r2SCAN+rVV10 predicts that wurtzite-type GaN with zinc substituted on 16.7% and hafnium on 16.7% of the cation sites ((0001) film, εxx = εyy = -2%, single SQS cell (Ga32Zn8Hf8N48)) (remark: not checked against measurements) has a static permittivity perpendicular to c (at fixed strain) of 10.36 and a static permittivity along c (at fixed strain) of 12.15.